Relaxed structures from a DFT study of Ca on Hf's site next to a vacancy of O in HfO2 (P21/c)

They can include metastable forms and reference structures, such as a clean host or a free molecule. Learned potentials proposed many of the starting structures, and made any amorphous part.

A periodic cell (CaHf47O95), relaxed in HSE06:
143
Lattice="-4.2489 10.3633 -5.2169 4.2489 10.3633 5.2169 11.0918 -5.1816 -5.2374" pbc="T T T"
Ca 7.677 5.358 -8.969
O 6.078 6.578 -7.865
O 6.57 3.751 -7.702
O 6.687 9.047 -7.732
O 8.49 11.251 -7.054
O 8.479 0.85 -7.031
O 3.348 6.016 -7.031
O 8.552 6.033 -6.989
Hf 5.107 4.963 -6.766
Hf 5.103 10.14 -6.767
Hf 7.303 2.369 -6.333
Hf 7.309 7.522 -6.335
Hf 2.243 7.557 -6.344
O 9.046 3.465 -6.119
O 9.006 -1.709 -6.042
O 3.904 3.462 -6.02
O 3.929 8.63 -6.042
O 9.029 8.645 -6.03
O -1.294 8.813 -5.811
O 10.785 -3.858 -5.431
O 10.846 1.264 -5.364
O 5.746 1.253 -5.345
O 0.629 6.43 -5.347
O 5.739 6.423 -5.306
O 10.886 6.466 -5.278
O 0.635 11.61 -5.332
O 5.723 11.614 -5.348
O 10.889 11.59 -5.345
O 6.231 3.918 -5.111
O 1.139 9.079 -5.141
O 6.217 9.096 -5.121
O -2.1 12.111 -4.483
O 8.052 1.736 -4.426
O 2.926 6.892 -4.434
O 8.053 6.899 -4.426
O 2.923 12.077 -4.415
O 8.039 12.058 -4.446
Hf 4.67 2.793 -4.154
Hf 9.764 2.803 -4.164
Hf -0.344 7.817 -4.234
Hf -0.483 13.181 -4.151
Hf 4.651 13.164 -4.152
Hf 9.747 13.165 -4.152
Hf 9.792 -2.412 -4.143
Hf 4.653 7.978 -4.141
Hf 9.75 8.005 -4.128
Hf 6.895 0.208 -3.707
Hf 11.984 0.205 -3.712
Hf 1.812 5.348 -3.679
Hf 6.87 5.396 -3.709
Hf 12.01 5.408 -3.67
Hf 1.734 10.592 -3.712
Hf 6.859 10.573 -3.716
Hf 11.987 10.574 -3.7
Hf 6.877 15.753 -3.716
O 8.606 4.325 -3.456
O 8.606 -0.874 -3.431
O 3.504 4.296 -3.408
O 3.417 9.459 -3.411
O 8.568 9.479 -3.408
O 3.466 14.672 -3.413
O 8.577 14.672 -3.435
O 10.417 1.339 -2.753
O 10.411 11.65 -2.75
O 5.313 1.323 -2.731
O 0.248 6.487 -2.723
O 5.307 6.52 -2.721
O 10.412 6.525 -2.72
O 0.165 11.706 -2.692
O 5.286 11.684 -2.743
O 5.305 16.875 -2.731
O 0.302 9.072 -2.646
O 5.791 -1.338 -2.517
O 0.683 3.834 -2.502
O 5.804 3.84 -2.505
O 10.891 3.848 -2.525
O 5.759 9.028 -2.513
O 10.9 9.033 -2.511
O 0.691 14.234 -2.475
O 5.78 14.193 -2.523
O 2.537 0.899 -1.858
O 7.621 0.86 -1.815
O 2.528 6.066 -1.809
O 7.614 6.053 -1.818
O 12.718 6.055 -1.815
O 2.455 11.207 -1.811
O 7.612 11.238 -1.835
O 2.533 16.468 -1.776
Hf 4.223 15.312 -1.56
Hf 4.225 -0.207 -1.532
Hf -0.896 4.941 -1.518
Hf 4.251 4.968 -1.515
Hf 9.333 4.97 -1.544
Hf 4.203 10.149 -1.539
Hf 9.332 10.154 -1.537
Hf -0.897 15.327 -1.517
Hf -0.868 10.266 -1.361
Hf 1.348 2.354 -1.062
Hf 6.447 2.373 -1.1
Hf 11.545 2.377 -1.109
Hf 1.314 7.536 -1.082
Hf 6.439 7.557 -1.092
Hf 11.551 7.564 -1.088
Hf 6.452 12.734 -1.101
Hf 1.345 12.771 -1.074
Hf 1.289 17.967 -1.066
O 3.059 3.504 -0.819
O 8.158 3.454 -0.823
O 13.2 3.491 -0.817
O 2.993 8.664 -0.817
O 8.138 8.663 -0.795
O 3.063 13.815 -0.819
O 4.87 6.449 -0.107
O 9.977 6.434 -0.125
O 4.876 11.623 -0.136
O 0.143 19.378 0.015
O 0.244 3.939 0.112
O 5.378 3.939 0.108
O 10.452 3.923 0.093
O 0.26 9.123 0.113
O 5.326 9.106 0.088
O 10.458 9.107 0.099
O 0.249 14.276 0.131
O 5.368 14.293 0.098
O 2.059 6.901 0.765
O 7.185 6.889 0.786
O 12.28 6.914 0.798
O 2.094 12.09 0.81
O 7.205 12.053 0.771
O 2.051 17.384 0.904
Hf 3.782 7.992 1.077
Hf 8.902 7.978 1.074
Hf 3.814 13.162 1.088
Hf 5.999 5.411 1.535
Hf 6.009 10.576 1.512
O 2.629 4.338 1.806
O 2.611 9.482 1.816
O 2.639 14.7 1.78
O 7.694 9.425 1.861
O 4.441 6.536 2.502
O 4.458 11.677 2.465
O 4.938 9.033 2.699
Hf 3.358 10.149 3.71

A periodic cell (CaHf47O95, charge -1, net moment 1 μB), relaxed in HSE06:
143
Lattice="-4.2489 10.3633 -5.2169 4.2489 10.3633 5.2169 11.0918 -5.1816 -5.2374" pbc="T T T"
Ca 7.767 5.313 -8.952
O 6.081 6.566 -7.871
O 6.555 3.746 -7.702
O 6.684 9.042 -7.736
O 8.469 0.846 -7.033
O 3.336 6.028 -7.024
O 8.481 11.245 -7.046
O 8.54 6.044 -6.942
Hf 5.105 4.973 -6.774
Hf 5.096 10.132 -6.767
Hf 7.295 2.366 -6.337
Hf 7.311 7.515 -6.339
Hf 2.205 7.552 -6.319
O 9.046 3.438 -6.1
O 9.005 -1.711 -6.038
O 3.904 3.463 -6.026
O 3.909 8.635 -6.035
O 9.025 8.65 -6.034
O -1.255 8.728 -5.915
O 10.786 -3.864 -5.432
O 10.849 1.262 -5.357
O 5.739 1.255 -5.349
O 5.734 6.426 -5.309
O 10.874 6.449 -5.32
O 0.607 6.451 -5.329
O 0.637 11.621 -5.343
O 5.722 11.616 -5.349
O 10.865 11.586 -5.348
O 6.229 3.923 -5.113
O 1.11 9.104 -5.11
O 6.21 9.104 -5.124
O -2.125 12.16 -4.471
O 8.046 1.729 -4.425
O 2.923 6.906 -4.422
O 8.032 6.923 -4.403
O 2.928 12.087 -4.421
O 8.035 12.069 -4.44
Hf 4.66 2.808 -4.154
Hf 9.763 2.803 -4.161
Hf -0.479 13.179 -4.158
Hf 9.751 13.171 -4.155
Hf 9.8 -2.425 -4.142
Hf -0.41 7.939 -4.138
Hf 4.655 7.985 -4.146
Hf 9.753 7.994 -4.143
Hf 4.649 13.17 -4.148
Hf 6.891 0.209 -3.705
Hf 11.986 0.212 -3.715
Hf 1.774 5.38 -3.689
Hf 6.869 5.4 -3.711
Hf 11.995 5.404 -3.694
Hf 1.749 10.591 -3.704
Hf 6.864 10.574 -3.718
Hf 11.985 10.575 -3.711
Hf 6.869 15.759 -3.708
O 8.597 4.323 -3.452
O 8.601 -0.882 -3.428
O 3.491 4.319 -3.426
O 3.458 9.487 -3.42
O 8.579 9.489 -3.42
O 3.471 14.679 -3.417
O 8.566 14.675 -3.435
O 10.409 11.648 -2.754
O 5.312 1.332 -2.737
O 10.413 1.336 -2.75
O 0.206 6.499 -2.719
O 5.306 6.525 -2.723
O 10.407 6.516 -2.733
O 0.187 11.696 -2.717
O 5.299 11.694 -2.742
O 5.292 16.882 -2.728
O 5.784 -1.336 -2.502
O 0.675 3.844 -2.502
O 5.793 3.847 -2.511
O 10.886 3.846 -2.521
O 0.578 9.021 -2.531
O 5.777 9.029 -2.512
O 10.896 9.021 -2.513
O 0.684 14.223 -2.484
O 5.775 14.204 -2.512
O 2.519 0.884 -1.838
O 7.619 0.861 -1.816
O 7.607 6.044 -1.81
O 2.512 6.067 -1.814
O 12.712 6.053 -1.824
O 2.489 11.228 -1.812
O 7.611 11.233 -1.826
O 2.51 16.436 -1.788
Hf 4.216 -0.208 -1.526
Hf -0.9 4.948 -1.516
Hf 4.237 4.976 -1.529
Hf 9.332 4.97 -1.544
Hf -0.88 10.195 -1.451
Hf 4.216 10.151 -1.538
Hf 9.334 10.151 -1.542
Hf -0.899 15.325 -1.521
Hf 4.214 15.33 -1.538
Hf 1.338 2.362 -1.061
Hf 6.442 2.377 -1.103
Hf 11.541 2.376 -1.107
Hf 1.319 7.553 -1.087
Hf 6.439 7.558 -1.093
Hf 11.555 7.56 -1.092
Hf 6.45 12.742 -1.101
Hf 1.332 12.753 -1.082
Hf 1.295 17.952 -1.071
O 3.064 3.497 -0.837
O 8.159 3.455 -0.826
O 13.196 3.494 -0.818
O 8.148 8.649 -0.808
O 3.026 8.657 -0.812
O 3.053 13.82 -0.813
O 4.869 6.45 -0.112
O 9.975 6.438 -0.126
O 4.878 11.626 -0.135
O 0.148 19.372 0.008
O 0.24 3.941 0.11
O 5.378 3.943 0.098
O 10.449 3.927 0.097
O 0.248 9.113 0.121
O 5.346 9.112 0.09
O 10.458 9.109 0.102
O 0.249 14.275 0.122
O 5.359 14.298 0.102
O 2.064 6.912 0.789
O 7.179 6.901 0.795
O 12.28 6.91 0.797
O 2.085 12.084 0.804
O 7.193 12.075 0.782
O 2.047 17.342 0.87
Hf 3.784 7.996 1.079
Hf 8.899 7.986 1.076
Hf 3.802 13.166 1.086
Hf 5.999 5.405 1.53
Hf 6.006 10.581 1.511
O 2.634 4.35 1.795
O 2.609 9.489 1.81
O 7.713 9.464 1.826
O 2.624 14.684 1.791
O 4.439 6.534 2.499
O 4.452 11.684 2.463
O 4.936 9.036 2.692
Hf 3.357 10.151 3.708

A periodic cell (CaHf47O95, charge -2), relaxed in HSE06:
143
Lattice="-4.2489 10.3633 -5.2169 4.2489 10.3633 5.2169 11.0918 -5.1816 -5.2374" pbc="T T T"
Hf 7.752 5.394 -8.922
O 6.136 6.441 -8.043
O 6.579 9.119 -7.843
O 6.641 3.807 -7.743
O 8.492 0.872 -7.045
O 3.366 6.048 -7.036
O 8.48 11.242 -7.049
Hf 5.089 10.132 -6.764
Hf 5.132 5 -6.749
Ca 7.357 7.544 -6.371
Hf 7.304 2.372 -6.322
Hf 2.194 7.552 -6.314
O 9.015 -1.708 -6.036
O 3.919 3.476 -6.026
O 9.025 3.47 -6.041
O -1.199 8.637 -6.036
O 3.888 8.637 -6.042
O 9.177 8.68 -5.994
O 10.845 -3.904 -5.4
O 10.849 6.424 -5.358
O 5.731 11.663 -5.363
O 10.85 1.245 -5.35
O 5.733 1.255 -5.347
O 0.614 6.434 -5.341
O 5.629 6.366 -5.254
O 0.62 11.619 -5.336
O 10.855 11.616 -5.344
O 6.248 3.894 -5.119
O 1.101 9.112 -5.119
O 6.127 9.191 -5.09
O 8.058 1.7 -4.443
O 2.903 6.924 -4.413
O -2.195 12.093 -4.406
O 2.931 12.083 -4.422
O 8.046 12.077 -4.44
O 8.107 6.849 -4.319
Hf 4.677 7.975 -4.166
Hf 9.744 7.989 -4.161
Hf 4.654 13.169 -4.151
Hf 9.779 -2.38 -4.145
Hf 4.661 2.82 -4.148
Hf 9.765 2.817 -4.146
Hf -0.45 7.988 -4.136
Hf -0.476 13.171 -4.123
Hf 9.762 13.17 -4.145
Hf 6.87 0.214 -3.709
Hf 11.966 0.203 -3.711
Hf 1.763 5.405 -3.699
Hf 6.872 5.42 -3.721
Hf 11.979 5.394 -3.717
Hf 1.764 10.572 -3.693
Hf 6.857 10.579 -3.722
Hf 11.994 10.573 -3.715
Hf 6.885 15.759 -3.703
O 8.52 -0.915 -3.421
O 3.476 4.319 -3.417
O 8.578 4.278 -3.401
O -1.628 9.49 -3.434
O 3.471 9.488 -3.415
O 8.576 9.499 -3.417
O 8.568 14.649 -3.421
O 3.479 14.682 -3.426
O 5.296 1.333 -2.733
O 10.414 1.368 -2.74
O 0.19 6.513 -2.722
O 5.301 6.525 -2.694
O 10.44 6.505 -2.724
O 0.197 11.7 -2.725
O 5.305 11.697 -2.741
O 10.417 11.68 -2.739
O 5.303 16.875 -2.733
O 5.77 -1.341 -2.508
O 0.682 3.842 -2.513
O 5.772 3.839 -2.501
O 10.907 3.862 -2.505
O 0.668 9.023 -2.513
O 5.79 9.027 -2.495
O 10.897 9.029 -2.509
O 0.681 14.214 -2.505
O 5.783 14.205 -2.508
O 2.5 0.864 -1.811
O 7.609 0.877 -1.824
O 2.495 6.049 -1.802
O 7.591 6.023 -1.775
O 12.745 6.064 -1.834
O 2.506 11.235 -1.814
O 7.613 11.239 -1.81
O 2.498 16.403 -1.801
Hf -0.941 10.17 -1.56
Hf 4.22 -0.213 -1.534
Hf -0.887 4.959 -1.526
Hf 4.22 4.967 -1.526
Hf 9.326 4.969 -1.537
Hf 4.22 10.144 -1.542
Hf 9.329 10.144 -1.543
Hf -0.881 15.332 -1.514
Hf 4.22 15.326 -1.535
Hf 1.321 2.376 -1.099
Hf 6.436 2.374 -1.095
Hf 11.552 2.378 -1.111
Hf 1.316 7.567 -1.079
Hf 6.434 7.551 -1.092
Hf 11.554 7.553 -1.105
Hf 1.315 12.742 -1.081
Hf 6.459 12.748 -1.098
Hf 1.325 17.926 -1.085
O 3.05 3.452 -0.808
O 8.149 3.461 -0.807
O 13.267 3.475 -0.817
O 3.043 8.645 -0.81
O 8.153 8.637 -0.816
O 3.064 13.805 -0.823
O 4.867 6.435 -0.108
O 9.976 6.447 -0.126
O 4.888 11.62 -0.133
O 0.257 3.92 0.075
O 5.349 3.926 0.111
O 10.461 3.94 0.097
O 0.254 9.084 0.139
O 5.349 9.107 0.108
O 10.456 9.108 0.095
O 0.354 14.289 0.133
O 5.361 14.294 0.102
O 0.237 19.45 0.105
O 2.071 6.912 0.8
O 7.174 6.914 0.811
O 12.29 6.894 0.775
O 2.083 12.069 0.791
O 7.185 12.095 0.798
O 2.077 17.265 0.799
Hf 3.781 7.99 1.082
Hf 8.902 7.986 1.072
Hf 3.793 13.166 1.067
Hf 6.005 5.398 1.52
Hf 6.01 10.581 1.508
O 2.617 4.327 1.795
O 2.616 9.494 1.808
O 7.727 9.501 1.787
O 2.631 14.671 1.803
O 4.462 6.542 2.489
O 4.45 11.699 2.469
O 4.93 9.042 2.718
Hf 3.36 10.151 3.695
